Task: estimate the PBE+D3(BJ) result for WMoSe2S2 (P-6m2) (2 + 2 superlattice).
Answer: elastic constant C13 12.16 GPa, elastic constant C33 66.98 GPa, elastic constant C44 22.31 GPa and Poisson's ratio (Hill average) 0.199

Q: What does PBE+D3(BJ) give for MoSeTe (P-6m2)?
A: The elastic constant C13 is 15.02 GPa, the elastic constant C33 is 69.36 GPa, the elastic constant C44 is 27.06 GPa and the Poisson's ratio (Hill average) is 0.190.